glassy InGaZnO₄, Zn atom (bonded to 4 O; 2.51 Å from the defect) at interstitial H (charge -1; as a hydroxyl; nearest metals Zn at 2.4 Å, Zn at 2.5 Å, In at 2.6 Å, Zn at 3.0 Å and Ga at 3.4 Å) / HSE06 on r2SCAN geometries (remark: such values missed their lab check; a learned potential made the glass; metals trap two of the electrons, and in HSE06 such forms are almost never as stable as charge +1) / C_Q(⁶⁷Zn): 31.8 MHz